Within HSE06, GaGeSb2 (R-3m, #166) is found to have a Debye temperature from elastic constants of 245.9 K.